Calculated properties

Mn$_{2}$Na$_{8}$K$_{6}$O$_{9}$ (P-3) was studied in PBE+U, where its length of lattice vector a equals 7.174 Å and its c lattice constant equals 9.858 Å.